{"formula": "Ag8Cd (110)", "sg": "#139", "xc": "r2SCAN", "surface energy γ [J m⁻²]": 0.96}
{"formula": "Y2WO6", "sg": "P2/c", "xc": "AMSET without the carriers' screening of phonons (r²SCAN's bands fitted to HSE06's, with spin-orbit coupling)", "ratio of POP to total scattering rate for electrons in the pristine crystal at T = 900 K [%]": 97, "ratio of the maximum n-type power factor along the best axis to the worst-axis power factor at the same carrier concentration (AMSET, 900 K)": 2.1, "peak n-type thermoelectric power factor S²σ at 900 K along the most favorable axis, from AMSET [μW/(cm K²)]": 1.1, "σ (AMSET, n_e = 10¹⁹ cm⁻³, T = 900 K) [S/cm]": 0.00, "electron mobility at n = 10¹⁹ cm⁻³ and 900 K (AMSET) [cm²/Vs]": 0.0}
{"formula": "Fe5Co4Ge", "sg": "#166", "xc": "r2SCAN", "mass per unit volume [g/cm^3]": 8.52, "energy relative to competing phases [meV/atom]": 8, "cohesive energy of the solid [eV per atom]": 4.79, "density of states at the Fermi energy [per eV per atom]": 0.24}
{"formula": "Zr8N5", "sg": "P-4m2", "case": "(001) surface", "xc": "r2SCAN", "surface energy γ [J m⁻²]": 1.66}
{"formula": "Pd5TlP", "sg": "#123", "xc": "r2SCAN", "elastic shear modulus [GPa]": 53, "Young modulus [GPa]": 144}
{"formula": "Cs2(O2)Br", "sg": "C2/m", "case": "(111) surface", "xc": "r²SCAN+rVV10", "surface energy γ [J m⁻²]": 0.25}
{"formula": "Cu2InAlSe2S2", "sg": "#1", "xc": "derived from AMSET without the carriers' screening of phonons (r²SCAN's bands fitted to HSE06's, with spin-orbit coupling), and from the phonons' Boltzmann equation (r²SCAN)", "figure of merit zT at 600 K and optimal electron doping, with κ_l scaled from its 300 K value": 0.144}
{"formula": "BaSbO2Cl", "sg": "#63", "xc": "r²SCANh", "remark": "without LO-TO splitting", "highest phonon wavenumber at q = 0 (without LO–TO splitting) [1/cm]": 610}